First-principles data

Ge7C (space group P3m1) was studied in MS2 (remark: doubtful), where its density of electronic states g(E) within roughly 0.2 eV on either side of the Fermi level equals 0.065 states/eV per atom.

Ag2SeP (space group R-3m) was studied in GGA-PBE, where its density of electronic states g(E) within roughly 0.2 eV on either side of the Fermi level equals 0.536 states/eV per atom and its average Fermi velocity equals 6.747 10⁵ m/s.

WPF (space group P-6m2) (pressure: 2 GPa) was studied in PBE+D3(BJ), where its density of electronic states g(E) within roughly 0.2 eV on either side of the Fermi level equals 0.871 states/eV per atom.

NiPdPt2Si4 (space group Pm) was studied in PW91, where its density of electronic states g(E) within roughly 0.2 eV on either side of the Fermi level equals 0.298 states/eV per atom.

Within GGA-PBE, CoPdSi2 (space group P4mm) (remark: doubtful) is found to have a density of electronic states g(E) within roughly 0.2 eV on either side of the Fermi level of 0.466 states/eV per atom.

Within GGA-PBE, Ti3Zr2N5 (space group R-3m) ((0001) biaxial strain, ε = -0.5%) is found to have a density of electronic states g(E) within roughly 0.2 eV on either side of the Fermi level of 0.409 states/eV per atom, a ΔE vs. the undeformed cell of 0.814 meV atom⁻¹ and a ⟨σ∥⟩ (tension positive) of -2.248 GPa.

Within PBE+D3(BJ), Hf2S2SeTe (space group P3m1) ((0001) biaxial strain, ε = -1.2%) is found to have a density of electronic states g(E) within roughly 0.2 eV on either side of the Fermi level of 0.382 states/eV per atom, a ΔE vs. the undeformed cell of 3.450 meV atom⁻¹ and a ⟨σ∥⟩ (tension positive) of -1.674 GPa.

rock-salt titanium nitride (pressure: 12 GPa) was studied in GGA-PBE, where its density of electronic states g(E) within roughly 0.2 eV on either side of the Fermi level equals 0.385 states/eV per atom, its average Fermi velocity equals 7.583 10⁵ m/s, its Drude plasma energy ħω_p averaged over directions equals 8.132 eV and its ⟨ρλ⟩ (orientational average) equals 5.817 10⁻¹⁶ Ω m². When TiN (Fm-3m) at ambient pressure is measured, the plasma energy is 7 eV.